Task: estimate the r2SCAN+rVV10 result for Cu5AgP2 in P4/nmm.
Answer: formation enthalpy -0.07 eV atom⁻¹

Q: What does r²SCAN give for RbBa₅Fe₅WO₁₆ in P6₃mc, No. 186?
A: The magnetic moment per atom is 0.00 μ_B/atom.

Task: estimate the r²SCAN result for Ag₄TeO₅ in I4/m, No. 87.
Answer: G-modulus 33 GPa and elastic modulus 90 GPa

Task: estimate the r²SCAN result for Pd₃AgGe in P2₁/c, No. 14.
Answer: formation enthalpy -0.34 eV atom⁻¹

Task: estimate the GGA-PBEsol result for Mn₂Ga in I4/mmm, No. 139 (remark: the magnetic order is undecided).
Answer: largest atomic magnetic moment 0.62 μ_B, Js 0.00 T, abs((N_↑ − N_↓)/(N_↑ + N_↓)) at EF 0.00 % and energy advantage of parallel spin alignment over the best alternative arrangement -4 meV per magnetic atom
When Mn2Ga (D0_22, I4/mmm) is measured, the saturation magnetisation is 0.59 T (298 K).

Task: estimate the r2SCAN+rVV10 result for AuBr in Cmcm (no spin).
Answer: computed Eg^dir 2.35 eV

Q: What does r²SCAN give for YGa₃N₄ in Pca2₁, No. 29?
A: The mean atomic volume is 12.5 Å³/atom.

Task: estimate the r²SCAN result for TmFePd₆ in Fm3̄m, No. 225.
Answer: formation enthalpy -0.52 eV atom⁻¹

Q: What does r²SCAN give for MgFeCu2 in P4/nmm?
A: The formation enthalpy is 0.01 eV atom⁻¹.

Q: What does LDA give for Ni₃PdPtCu₃ in P4mm, No. 99?
A: The mean atomic volume is 11.6 Å³/atom.

Q: What does r²SCAN give for the (110) surface of B2S in I41/amd?
A: The surface energy γ is 1.73 J/m2.

Q: What does r²SCAN give for Sc₂VN₃ in C2/m, No. 12?
A: The magnetic moment per atom is 0.00 μ_B/atom.